Calculated properties

When Te on O's site in monoclinic HfO2 (space group P21/c) (on the O site with 3 Hf neighbours at a mean 2.08 Å, net spin 0 μB at charge 0 and 1 μB at charge -1) is calculated with r²SCAN (remark: from an extrapolated curve; such barriers missed their lab check, and real ones can be far lower), the classical barrier to electron trapping by the defect in charge state 0, from configuration-coordinate curves is 0.13 eV and the Marcus barrier for electron capture in charge state 0 is 0.15 eV.
When the point defect V_{Si} in beta-Si3N4 (net magnetization 1 μB (q = -1), 0 μB (q = -2)) is calculated with DD-r2SCAN (remark: from an extrapolated curve; such barriers missed their lab check, and real ones can be far lower), the classical barrier for hole capture at charge state -2 (configuration-coordinate diagram) is 0.68 eV.